Simulation summary

rev-vdW-DF2 predicts that the reaction WOCl4(g) + 8/17 (CH3)3CNH2(g) → W(s) + 5/17 CH3CCH(g) + CO(g) + 4/17 N2(g) + 4 HCl(g) (remark: this method missed its lab check, putting depositions too far uphill) has a ΔE_elec of reaction of 4.68 eV, a reaction free energy ΔG(T = 200 °C, p_i = 1 bar for each gas) of 1.43 eV, a reaction free energy ΔG(T = 300 °C, p_i = 1 bar for each gas) of 0.86 eV and a reaction free energy ΔG(T = 400 °C, p_i = 1 bar for each gas) of 0.29 eV.
RPBE//rev-vdW-DF2 predicts that the reaction Co(Me-amd)2(g) + 21/10 (CH3)3CNH2(g) → Co(s) + 21/10 CH3C(CH2)NH2(g) + 14/5 CHCNH2(g) + 3/5 N2(g) + 9/2 CH4(g) (Me-amd: N,N'-dimethylacetamidinate) (remark: this method missed its lab check, putting depositions too far uphill) has a ΔE_elec of reaction of 4.10 eV, a reaction free energy ΔG(T = 200 °C, p_i = 1 bar for each gas) of -1.62 eV, a reaction free energy ΔG(T = 300 °C, p_i = 1 bar for each gas) of -2.68 eV and a reaction free energy ΔG(T = 400 °C, p_i = 1 bar for each gas) of -3.73 eV.
RPBE//rev-vdW-DF2 gives the reaction Sc(Me-amd)Cp2(g) + SiH4(g) → ScSi(s) + 5/2 CpH(g) + 3/2 HCN(g) + 13/4 H2(g) + 1/4 N2(g) (Me-amd: N,N'-dimethylacetamidinate) (remark: this method missed its lab check, putting depositions too far uphill) a ΔE_elec of reaction of 4.75 eV, a reaction free energy ΔG(T = 200 °C, p_i = 1 bar for each gas) of 0.59 eV, a reaction free energy ΔG(T = 300 °C, p_i = 1 bar for each gas) of -0.15 eV and a reaction free energy ΔG(T = 400 °C, p_i = 1 bar for each gas) of -0.89 eV.
rev-vdW-DF2 gives the reaction Ru(acac)3(g) + 2 CH3OH(g) → Ru(s) + Hacac(g) + 9/2 CH3CHO(g) + 3/2 CH2CO(g) (Hacac: acetylacetone (enol), acac: acetylacetonate) (remark: this method missed its lab check, putting depositions too far uphill) a ΔE_elec of reaction of 3.15 eV, a reaction free energy ΔG(T = 200 °C, p_i = 1 bar for each gas) of -0.84 eV, a reaction free energy ΔG(T = 300 °C, p_i = 1 bar for each gas) of -1.55 eV and a reaction free energy ΔG(T = 400 °C, p_i = 1 bar for each gas) of -2.27 eV.